First-principles data

Ca2Ga2GeO7 in P21 by r²SCAN+SOC => valence spin splitting 0.00 meV, conduction spin splitting 0.00 meV
Ba2HfTiO6 in P4mm, No. 99 by r²SCAN+SOC => valence spin splitting 0.00 meV, conduction spin splitting 0.00 meV